TiZrCoSi2 [C2/m] by DFT (r2SCAN) → energy of formation -0.84 eV/atom
monoclinic C₄Cl₂F₆Te [C2/c] by AM05 (remark: doubtful: it includes the strain energy of another functional's geometry) → energy of formation -0.75 eV/atom
BeZn4S3Se2 [I-4m2] by PET-MAD-S 1.6 (machine-learned potential) → energy of formation -0.97 eV/atom
CrVO4-type AlPO₄ by SCAN (remark: doubtful: it includes the strain energy of another functional's geometry) → energy of formation -2.91 eV/atom; vs lab value: AlPO4 (phase not stated): formation enthalpy = -1733.8 kJ/mol (single crystal, 298 K)
orthorhombic Zr₂TiNi₄Si₄ [Imm2] by DFT-PBEsol → energy of formation -0.93 eV/atom
triclinic C₁₄H₁₀As₄ [P1̄] by rVV10 → energy of formation 0.08 eV/atom
monoclinic NaHSe [P2₁/m] by SevenNet-0+D3(BJ) (machine-learned potential) → energy of formation -0.64 eV/atom; vs lab value: NaHSe (phase not stated): formation enthalpy = -27.8 kcal/mol (298 K)
hexagonal BaAs [P6₃/mmc] by DFT (r2SCAN) → energy of formation -1.19 eV/atom
orthorhombic Ta₂Mn₂Cr₃Ru [Pmmm] by MACE-MPA-0 (machine-learned potential) → energy of formation -0.01 eV/atom
coesite (SiO2) [C2/c] by hybrid DFT (HSE06) → energy of formation -2.94 eV/atom; vs lab value: formation enthalpy = -906.9 kJ/mol (coesite, 298 K, assessed from calorimetry and phase equilibria)
rhombohedral Mg₄Rh₂NiAu [R3̄m] by DFT (LDA) (remark: doubtful: it includes the strain energy of another functional's geometry) → energy of formation -0.44 eV/atom
monoclinic NiTlS [C2/m] by OFR2 (remark: doubtful: it includes the strain energy of another functional's geometry) → energy of formation -0.33 eV/atom
tetragonal Mg₂SnS₂Te [I4/mmm] by rMS-RPBEl → energy of formation -0.77 eV/atom
cubic LiBa₄Nb₃O₁₂ [Im3̄m] by SevenNet-0 (machine-learned potential) → energy of formation -2.81 eV/atom
orthorhombic PbSn₂HgSe₄ [Imma], ordered Imma structure with 62% unlike-atom pairs by PET-OMat-S (machine-learned potential) → energy of formation -0.36 eV/atom
rhombohedral LiSc₂NbO₆ [R3] by DFT (r2SCAN) → energy of formation -3.33 eV/atom
monoclinic C₂H₆Cl₂STe [P2₁] by DFT-PBEsol (remark: doubtful: it includes the strain energy of another functional's geometry) → energy of formation -0.29 eV/atom
trigonal Pb₃Nb₂ZrO₉ [P3̄m1] by hybrid DFT (HSE06) → energy of formation -2.12 eV/atom
infinite-layer SrCuO2 [P4/mmm] by DFT-PBEsol → energy of formation -1.81 eV/atom
triclinic Fe₄P₅O₁₃ [P1̄] by mBEEF (remark: not the ground state; doubtful: it includes the strain energy of another functional's geometry) → energy of formation -1.73 eV/atom
orthorhombic LuNiIn₂ [Cmcm] by DFT (LDA) (remark: doubtful: it includes the strain energy of another functional's geometry) → energy of formation -0.46 eV/atom
cubic Cs₃AsS₄ [I4̄3m] by PET-MAD-S 1.6 (machine-learned potential) → energy of formation -1.04 eV/atom
rhombohedral Zr₃Ta₄C₇ [R3m] by DFT-PBEsol → energy of formation -0.81 eV/atom
hexagonal ordered HfRhGa₀.₅Al₀.₅ [P6̄m2] by hybrid DFT (HSE06) → energy of formation -0.90 eV/atom